Calculated properties

## Cs16Rb8La8H4OF42 in P1, (1-11) surface
DFT (r2SCAN) results
remark: perhaps lowered by a distortion
surface formation energy: 0.2 J m⁻²

## Gd3NTe3 in P21/c, (011) surface
r2SCAN+rVV10 results
surface formation energy: 0.8 J m⁻²

## Ag$_2$BeGeO$_4$ in I$\bar{4}$, #82
hybrid DFT (HSE06) results
calculated minimum direct band gap: 2.52 eV
bandgap calculated with spin–orbit coupling (SOC): 2.17 eV
density: 6.32 g/cm³
E$_{compound}$ − E$_{competing}$ phases: 24 meV atom⁻¹

## MoCoGe in F-43m
DFT (r2SCAN) results
average volume per atom: 15 Å³/atom

## Pt3CuBe4 in Im-3m, (310) surface
DFT (r2SCAN) results
surface formation energy: 1.9 J m⁻²

## LiCr$_4$N$_5$ (31$\bar{2}$) in C2/m, #12
DFT (r2SCAN) results
WF: 4.2 eV

## MgPtGe in P$\bar{6}$2m, #189
DFT (r2SCAN) results
average volume per atom: 17 Å³/atom

## Ba$_2$NiTiO$_6$ in P$\bar{3}$m1, #164
r2SCAN+U results
net magnetic moment μ: 0.0 μB per atom

## RbNaHo$_2$O$_4$ in P$\bar{6}$m2, #187
DFT (r2SCAN) results
density: 6.83 g/cm³
E$_{compound}$ − E$_{competing}$ phases: 20 meV atom⁻¹

## KMnP$_3$O$_9$ in P$\bar{6}$c2, #188
r2SCAN+U results
bulk modulus B: 58 GPa

## GeSi$_3$O$_8$ (021) in Cc, #9
DFT (r2SCAN) results
remark: may be polar
surface formation energy: 1.9 J m⁻²

## Ti$_5$C$_3$O$_2$ in R$\bar{3}$m, #166
DFT (r2SCAN) results
γ (most stable face and termination): 1.64 J m⁻²
electron work function for the energetically most favorable surface orientation and termination: 4.63 eV